{"compound": "cubic thallium chloride (TlCl)", "space_group": "No. 225", "system": "sheared by +1.5% between the [110] and [001] axes", "method": "revPBE", "strain energy per atom [meV/atom]": 0.126, "shearing stress (τ) [GPa]": 0.072}
{"compound": "2H-gallium phosphide", "system": "-1.5% (0001) biaxial strain", "method": "PET-OMAD-S (machine-learned potential)", "strain energy per atom [meV/atom]": 5.350, "avg. in-plane stress (+ = tension) [GPa]": -2.939}
{"compound": "trigonal Al3PAsSb", "space_group": "No. 156", "system": "-1.5% (0001) biaxial strain", "method": "r²SCAN", "strain energy per atom [meV/atom]": 5.496, "avg. in-plane stress (+ = tension) [GPa]": -2.481}
{"compound": "ScInN2", "space_group": "R-3m", "system": "-0.5% biaxial strain in the (0001) plane", "method": "GGA-PBEsol", "strain energy per atom [meV/atom]": 0.824, "avg. in-plane stress (+ = tension) [GPa]": -2.249}
{"compound": "ZrSnS2Se2", "system": "freestanding sheet, ε_biax = +0.5% in plane", "method": "PET-MAD-S 1.6 (machine-learned potential)", "strain energy per atom [meV/atom]": 0.525, "mean normal membrane stress (tension positive) [N/m]": 0.407}
{"compound": "orthorhombic ordered Ta0.5Nb0.5P", "space_group": "No. 44", "system": "-2% (001) biaxial strain", "method": "PET-MAD-S 1.6 (machine-learned potential)", "strain energy per atom [meV/atom]": 13.08, "avg. in-plane stress (+ = tension) [GPa]": -6.890}
{"compound": "orthorhombic lithium hydrosulfide (LiHS)", "space_group": "No. 26", "system": "uniaxial strain ∥ [010]: -3%", "method": "MACE-MPA-0 (machine-learned potential)", "strain energy per atom [meV/atom]": 1.646, "longitudinal stress in uniaxial tension (+) or compression (−) [GPa]": -1.125}
{"compound": "cubic Fe9Co7", "space_group": "No. 221", "system": "uniaxial strain ∥ [110]: -2.4%", "method": "MACE-MPA-0 (machine-learned potential)", "strain energy per atom [meV/atom]": 6.170, "longitudinal stress in uniaxial tension (+) or compression (−) [GPa]": -6.884}
{"compound": "otavite (CdCO3)", "space_group": "R-3c", "system": "+1.5% biaxial strain in the (0001) plane", "method": "CHGNet 0.3.0 (machine-learned potential)", "strain energy per atom [meV/atom]": 1.917, "avg. in-plane stress (+ = tension) [GPa]": 1.545}
{"compound": "monoclinic Fe5Ni2", "space_group": "No. 12", "system": "-2.4% (001) biaxial strain", "method": "GGA-PBE", "remark": "doubtful", "strain energy per atom [meV/atom]": 16.11}
{"compound": "monoclinic LuScSi2O7", "space_group": "No. 5", "system": "sheared by +1.8% between the [010] and [001] axes", "method": "GGA-PBEsol", "strain energy per atom [meV/atom]": 0.881, "shearing stress (τ) [GPa]": 1.313}
{"compound": "tetragonal Ba2RuSnO6", "space_group": "No. 123", "system": "+2% strain along the [100] axis, no transverse cell relaxation", "method": "PET-OMat-S (machine-learned potential)", "strain energy per atom [meV/atom]": 4.169, "longitudinal stress in uniaxial tension (+) or compression (−) [GPa]": 4.645}